Calculated properties

With r2SCAN+rVV10, we obtain for the reaction O-H* + HfCp(NMe2)3 → O-Hf(NMe2)3* + CpH (with further changes of bonds; HfCp(NMe2)3 = (cyclopentadienyl)tris(dimethylamido)hafnium) on hydroxylated SiO2(101) in the α-cristobalite phase with 4.9 single (Q³) silanol sites per nm² (1.63 nm² supercell) a Bader charge of the reacting O atom at the transition state of -1.50 e, a Bader charge of the reacting H atom at the transition state of 0.44 e and a Bader charge of the reacting Hf atom at the transition state of 2.45 e.

With r2SCAN+rVV10, we obtain for the reaction O-H* + HfCl4 → O-HfCl3* + HCl at a full inhibitor layer of 1,2-ethanedithiol (bound by ethanedithiol + OH* → C2H5S2* + H2O; 3.3 per nm²) on amorphous HfO2 with 6.7 OH per nm² (1.19 nm² cell) (remark: an unconfirmed saddle; one patch of a glass that a learned potential made) a Bader charge of the reacting O atom at the transition state of -1.34 e, a Bader charge of the reacting H atom at the transition state of 0.47 e, a Bader charge of the reacting Hf atom at the transition state of 2.45 e and a Bader charge of the reacting Cl atom at the transition state of -0.61 e.